Computed values

| compound | space group | case | theory | result |
|---|---|---|---|---|
| Al2GaIn2Sb5 | #160 | +0.5% [1-100] uniaxial strain | PBE+D3 | energy relative to the unstrained cell 0.154 meV/atom; uniaxial stress, positive in tension 0.314 GPa |
| rock-salt AgCl | Fm-3m | -1.6% uniaxial strain along [001] | MACE-MPA-0 (machine-learned potential) | energy relative to the unstrained cell 0.189 meV/atom; uniaxial stress, positive in tension -0.173 GPa |
| GeO8SiZr2 | #82 | -1% [100] uniaxial strain | PET-OMAD-S (machine-learned potential) | energy relative to the unstrained cell 0.848 meV/atom; uniaxial stress, positive in tension -2.737 GPa |
| beta-BiI | #12 | +1.5% [100] uniaxial strain | PBE+D3(BJ) | energy relative to the unstrained cell 0.378 meV/atom; uniaxial stress, positive in tension 0.210 GPa |
| anhydrite (CaO4S) | - | +0.8% [100] uniaxial strain | MACE-MPA-0 (machine-learned potential) | energy relative to the unstrained cell 0.235 meV/atom; uniaxial stress, positive in tension 0.707 GPa |
| ordered AlSe0.5S0.5 | #187 | biaxial ε∥ = +2.4%, (0001) plane | PBE+D3(BJ) | energy relative to the unstrained cell 9.552 meV/atom; mean in-plane stress, positive in tension 2.718 GPa |
| AsGaIn3PSb2 | #25 | -1% [001] uniaxial strain | PBE+D3 | energy relative to the unstrained cell 0.439 meV/atom; uniaxial stress, positive in tension -0.465 GPa |
| ordered Sc0.125In0.875N | #12 | ε = -3% along [001], all other strain components zero | DFT-PBE | energy relative to the unstrained cell 11.99 meV/atom; uniaxial stress, positive in tension -9.954 GPa |